{"formula": "non-crystalline In–Ga–Zn oxide with [In]:[Ga]:[Zn] = 2:3:1", "case": "Ga atom (bonded to 5 O; 3.27 Å from the defect) at interstitial H (charge -1; as a hydroxyl; nearest metals Zn at 2.4 Å, Zn at 2.5 Å, In at 2.6 Å, Ga at 2.9 Å and Ga at 3.3 Å)", "xc": "r²SCAN", "remark": "such values missed their lab check; a learned potential made the glass; metals trap two of the electrons, and in HSE06 such forms are almost never as stable as charge +1; includes a lasting rearrangement of the glass", "quadrupole coupling C_Q of ⁷¹Ga [MHz]": -9.6, "field-gradient asymmetry η": 0.85}
{"formula": "a-GaZnO (Ga:Zn = 2:1)", "case": "Ga atom (bonded to 4 O at 1.80 to 1.88 Å), defect-free, quenched sample 5", "xc": "r²SCAN", "remark": "such values missed their lab check; a learned potential made the glass", "quadrupole coupling C_Q of ⁷¹Ga [MHz]": -16.9, "field-gradient asymmetry η": 0.67}
{"formula": "a-GaZnO (Ga:Zn = 5:1)", "case": "Ga atom (bonded to 4 O and 1 H; to 4 O without the defect; 2.08 Å from the defect) at an O vacancy holding one H (charge -1; as H on metal; the missing O was bonded to 2 Ga and 2 Zn; nearest metals Zn at 1.6 Å, Ga at 1.8 Å, Ga at 2.1 Å, Zn at 2.2 Å and Ga at 3.2 Å)", "xc": "HSE06 on r2SCAN geometries", "remark": "such values missed their lab check; a learned potential made the glass; metals trap two of the electrons", "quadrupole coupling C_Q of ⁷¹Ga [MHz]": 15.2}
{"formula": "non-crystalline In–Ga–Zn oxide with [In]:[Ga]:[Zn] = 1:4:1", "case": "Ga atom (bonded to 4 O; 3.41 Å from the defect) at interstitial H (charge +1; as a hydroxyl; nearest metals Ga at 2.4 Å, Ga at 2.4 Å, Ga at 2.8 Å, Zn at 3.0 Å and Ga at 3.1 Å)", "xc": "HSE06 on r2SCAN geometries", "remark": "such values missed their lab check; a learned potential made the glass", "quadrupole coupling C_Q of ⁷¹Ga [MHz]": 22.2}
{"formula": "a-InGaO (In:Ga = 1:5)", "case": "Ga atom (bonded to 4 O; 3.12 Å from the defect) at interstitial H (charge -1; as H on metal; nearest metals Ga at 1.6 Å, Ga at 2.1 Å, In at 2.9 Å, Ga at 3.0 Å and Ga at 3.0 Å)", "xc": "HSE06 on r2SCAN geometries", "remark": "such values missed their lab check; a learned potential made the glass; usually not the lowest form at this charge", "quadrupole coupling C_Q of ⁷¹Ga [MHz]": 14.7}
{"formula": "amorphous Ga-Zn oxide (Ga:Zn = 1:1)", "case": "Ga atom (bonded to 4 O; 3.69 Å from the defect) at interstitial H (charge -1; as H on metal; nearest metals Zn at 1.6 Å, Zn at 1.8 Å, Ga at 2.8 Å, Zn at 2.9 Å and Zn at 2.9 Å)", "xc": "HSE06 on r2SCAN geometries", "remark": "such values missed their lab check; a learned potential made the glass; usually not the lowest form at this charge", "quadrupole coupling C_Q of ⁷¹Ga [MHz]": -8.8}
{"formula": "a-Ga₂O₃", "case": "Ga atom (bonded to 6 O at 1.93 to 2.08 Å), defect-free, quenched sample 8", "xc": "r²SCAN", "remark": "such values missed their lab check; a learned potential made the glass", "quadrupole coupling C_Q of ⁷¹Ga [MHz]": -7.7, "field-gradient asymmetry η": 0.87}
{"formula": "a-InGaO (In:Ga = 1:1)", "case": "Ga atom (bonded to 4 O; 3.35 Å from the defect) at an O vacancy holding one H (charge -1; as H on metal; the missing O was bonded to 3 In and 1 Ga; nearest metals Ga at 1.5 Å, In at 2.4 Å, In at 2.4 Å, In at 2.5 Å and Ga at 3.6 Å)", "xc": "LAK on r2SCAN geometries", "remark": "such values missed their lab check; a learned potential made the glass; it may ionize in a larger cell; metals trap two of the electrons, and in HSE06 such forms are almost never as stable as charge +1", "quadrupole coupling C_Q of ⁷¹Ga [MHz]": 10.3}
{"formula": "non-crystalline In–Ga–Zn oxide with [In]:[Ga]:[Zn] = 3:2:1", "case": "Ga atom (bonded to 4 O at 1.84 to 1.88 Å), defect-free, quenched sample 6", "xc": "r²SCAN", "remark": "such values missed their lab check; a learned potential made the glass; the sign means little, as η is near 1", "quadrupole coupling C_Q of ⁷¹Ga [MHz]": -13.6, "field-gradient asymmetry η": 0.99}
{"formula": "amorphous In-Ga oxide (In:Ga = 1:2)", "case": "Ga atom (bonded to 5 O; 3.72 Å from the defect) at an O vacancy (charge 0; the missing O was bonded to 2 In and 2 Ga; nearest metals Ga at 1.5 Å, In at 1.8 Å, In at 2.2 Å, Ga at 2.5 Å and Ga at 3.7 Å)", "xc": "HSE06 on r2SCAN geometries", "remark": "such values missed their lab check; a learned potential made the glass", "quadrupole coupling C_Q of ⁷¹Ga [MHz]": -15.2}
{"formula": "amorphous In-Ga oxide (In:Ga = 3:1)", "case": "Ga atom (bonded to 4 O; 2.67 Å from the defect) at interstitial H (charge -1; as H on metal; nearest metals In at 1.9 Å, In at 2.0 Å, Ga at 2.7 Å, In at 3.2 Å and In at 3.2 Å)", "xc": "r²SCAN", "remark": "such values missed their lab check; a learned potential made the glass; usually not the lowest form at this charge; includes a lasting rearrangement of the glass", "quadrupole coupling C_Q of ⁷¹Ga [MHz]": 18.7, "field-gradient asymmetry η": 0.48}